DFT results

diamond(111), with one H on each top C atom, after replacing 13.7 H per nm² by F, removal of one surface atom as CF4(g), 0.88 nm² cell
functional: RPBE//r2SCAN+rVV10
remark: not checked against measurements; an upper bound
removal energy (at the easiest site found, with any ligands taken from the surface): 5.62 eV

partially I-substituted Si(110):H (one H per top Si atom, 7.2 H nm⁻² exchanged for I), removal of one surface atom as SiI4(g), 1.25 nm² cell
functional: rev-vdW-DF2//r2SCAN+rVV10
remark: not checked against measurements; a rebuilt layer, which a real surface needn't reach; an upper bound
removal energy (at the easiest site found, with any ligands taken from the surface): 4.50 eV